Simulation summary

When V₅Zn (Cmmm) is calculated with r2SCAN, the PDOS(EF) of vanadium 3d orbitals per eV per atom of V is 1.25 and the PDOS(EF) of zinc 3d orbitals per eV per atom of Zn is 0.017.

When Mo₂Cr₃C₂ (C2/m) is calculated with r2SCAN, the interband imaginary permittivity ε″ at 0.5 eV is 100, the interband imaginary permittivity ε″ at 0.75 eV is 71, the interband imaginary permittivity ε″ at 1 eV is 52, the interband imaginary permittivity ε″ at 1.25 eV is 43, the interband imaginary permittivity ε″ at 1.5 eV is 39 and the interband imaginary permittivity ε″ at 2 eV is 33.